formula  case  method  remark  initial-state contribution to the Zn 1s binding energy shift from the average over Zn atoms in the defect-free film [eV]  Zn 1s BE shift (initial state only, same atom, defective minus pristine) [eV]
amorphous mixed oxide of indium, gallium and zinc in the atomic proportions 1:1:4  Zn atom (neighbours O at 1.87, 1.88, 2.07 and 2.21 Å; nearest metal Zn at 2.88 Å; 2.3 Å from the defect) at an O vacancy (charge +2; the missing O was bonded to 1 Ga and 3 Zn; nearest metals Zn at 1.8 Å, Zn at 2.3 Å, Zn at 2.3 Å, Ga at 2.3 Å and Ga at 3.2 Å)  DFT-r2SCAN  not checked against measurements; a learned potential made the glass; includes a lasting rearrangement of the glass; without the cell's charged background, about 0.2 eV higher per unit of positive charge; with the core hole its sign may differ  -0.05  -1.17
low-density amorphous InGaZnO4 (5.53 g/cm³)  Zn atom (bonded to 3 O and 1 H; to 4 O without the defect; 1.74 Å from the defect) at interstitial H (charge -1; as H on metal; nearest metals Zn at 1.6 Å, Zn at 1.7 Å, In at 2.3 Å, Ga at 3.3 Å and Zn at 3.5 Å)  DFT-r2SCAN  not checked against measurements; a learned potential made the glass; usually not the lowest form at this charge; without the cell's charged background, about 0.2 eV higher per unit of positive charge; with the core hole its sign may differ  0.11  0.13
amorphous mixed oxide of indium, gallium and zinc in the atomic proportions 1:1:2  Zn atom (bonded to 4 O; 2.91 Å from the defect) at an O vacancy holding one H (charge -1; as H on metal; the missing O was bonded to 1 Ga and 2 Zn; nearest metals Zn at 1.6 Å, Zn at 1.9 Å, Ga at 2.0 Å, Zn at 2.9 Å and Ga at 3.3 Å)  DFT-r2SCAN  not checked against measurements; a learned potential made the glass; it may ionize in a larger cell; metals trap two of the electrons, and in HSE06 such forms are almost never as stable as charge +1; without the cell's charged background, about 0.2 eV higher per unit of positive charge; with the core hole its sign may differ  -0.22  -0.21
amorphous In-Ga-Zn oxide (In:Ga:Zn = 3:1:2)  Zn atom (bonded to 4 O; 3.82 Å from the defect) at an O vacancy (charge 0; the missing O was bonded to 2 In, 1 Ga and 1 Zn; nearest metals In at 1.5 Å, In at 1.7 Å, Ga at 2.3 Å, Zn at 2.9 Å and Ga at 3.4 Å)  DFT-r2SCAN  not checked against measurements; a learned potential made the glass; includes a lasting rearrangement of the glass; with the core hole its sign may differ  0.02  0.50